Crystal & Space group & System & lab value & Functional & Remark & Result \\
\hline
tetragonal La1 Ni1 Si1 & I41md & - & - & PET-OMat-S (machine-learned potential) & - & volume 20.4 Å³/atom \\
cinnabar-type HgSe & P3121 & - & HgSe (tiemannite, F-43m): density 8.239 g/cm³ (calculated from X-ray cell) & r2SCAN meta-GGA & - & lattice parameter a 4.414 Å; c lattice constant 9.902 Å; density 8.336 g cm⁻³; avg. NN distance r_NN 2.516 Å; minimum interatomic distance 2.516 Å \\
trigonal I1 P1 Zn2 (11-20) & P3m1 & d_slab = 6.1 Å & - & DFT (PBEsol) & - & surface energy per unit area 0.35 J/m^2 \\
trigonal Mg3 S1 Te2 (11-20) & P3m1 & d_slab = 8.7 Å & - & HSE06@PBE & - & calculated energy gap 3.24 eV \\
rhombohedral Ag1 H2 K3 N2 & R3m & - & - & r2SCAN meta-GGA & doubtful: it includes the strain energy of another functional's geometry & K2HN–Ag2HN mixing energy (R3m endmembers as reference) 9.603 meV atom⁻¹ \\
gallium phosphide (GaP) & - & (1 1 0)-oriented surface, d_slab = 9.6 Å & electron affinity 3.45 eV (single crystal, (110) face, cleaved surface, approximate preliminary value, photoemission) & PBEsol+D3 & - & electron affinity 4.47 eV \\
tetragonal ordered Hf0.5Ti0.5O2 & I41/a & - & - & PBEsol+U & - & volume 10.5 Å³/atom \\
2H-tungsten diselenide & - & biaxially strained by -0.5% in the (0001) plane & unstrained WSe2 (2H, P63/mmc): band gap 1.2 eV (bulk, indirect) & HSE06 hybrid DFT & - & calculated largest energy gap near the Fermi level 1.382 eV; calculated electronic gap between occupied and empty levels 1.382 eV \\
cubic Ba2 Mo1 O6 Zn1 & Fm-3m & neutral zinc antisite on the molybdenum site, relative to the pure elements, supercell of 40 atoms & - & DFT-LDA & doubtful: it includes the strain energy of another functional's geometry & formation energy E_f 9.81 eV \\
BPC2 & - & (110) film, about 11 Å thick ({112} on the underlying tetragonal axes), with In for the outermost B & - & DFT (PBEsol) & - & valence band maximum below the vacuum level 4.58 eV \\
rhombohedral Au2 In3 Sb1 & R3m & substitutional zinc impurity at the indium site (site 1 of 3), on 1 of 12 sublattice sites & - & DFT (PBEsol) & doubtful & mean density of states in a window of roughly ±0.4 eV centred on E_F 0.325 states/eV per atom \\
rhombohedral Co1 Rh1 (11-20) & R-3m & d_slab = 6.5 Å & - & PET-OMat-S (machine-learned potential) & - & surface energy per unit area 2.25 J/m^2 \\
monoclinic ordered Ge0.5Si0.5O2 & P21/c & - & - & LAK & - & calculated largest energy gap near the Fermi level 4.115 eV; calculated electronic gap between occupied and empty levels 4.115 eV \\
monoclinic Cu5 Mn1 & P2/m & - & - & DFT (PBE) & - & volume 12.4 Å³/atom \\
monoclinic ordered GeSe0.5Te0.5 & P21/m & freestanding sheet, 1 monolayer & - & rev-vdW-DF2 & - & hole eff. mass (directional harmonic avg.) 0.119 m₀ \\
elpasolite Rb2NaCoF6 (1 1 0) & - & d_slab = 6.1 Å & - & r2SCAN meta-GGA & - & avg. NN distance r_NN 2.114 Å; separation of the film's two opposite outermost atomic planes 5.373 Å; minimum interatomic distance 1.842 Å \\
pyrite-type nickel disulfide (1 1 0) & - & d_slab = 7.8 Å & - & r2SCAN meta-GGA & - & mean density of states in a window of roughly ±0.2 eV centred on E_F 0.672 states/eV per atom \\
monoclinic Ge2 Re1 & C2/m & - & - & DFT (PBEsol) & - & volume 15.8 Å³/atom \\
orthorhombic Ge2 Pb1 Si1 & Pmn21 & - & - & r2SCAN+SOC & - & mean density of states in a window of roughly ±0.2 eV centred on E_F 0.086 states/eV per atom \\
4Hc-tantalum diselenide & - & - & - & PBE+D3(BJ) & doubtful & mean density of states in a window of roughly ±0.4 eV centred on E_F 0.636 states/eV per atom \\
HfSnSi2O8 & I-4 & - & - & DFT (PBEsol) & - & heat of formation -2.64 eV per atom \\
beta-silicon nitride (0001) & - & d_slab = 4.4 Å & Si3N4 (amorphous): electron affinity 2 eV & DFT (PBE) & - & electron affinity 4.66 eV \\
orthorhombic Br1 Cs1 I1 K1 & Pmm2 & neutral vacant potassium site, (100) biaxial strain ε = +1% (indexed on the ordered crystal's axes), 32 atoms per cell, elemental reference states & - & DFT (PBEsol) & - & formation energy E_f 4.15 eV \\
BiSb3 & R3m & Sn substituting for Sb (next to 6 Sb), 1 in 21 & - & PET-OMAD-S (machine-learned potential) & - & substitution energy -0.08 eV \\